Simulation summary

| formula | space group | case | theory | substitution energy [eV] |
|---|---|---|---|---|
| Co2Al5 | #194 | vanadium-for-aluminum substitution (next to 6 Al and 6 Co), 1 in every 20 substituted | DFT-HSE06 | 0.77 |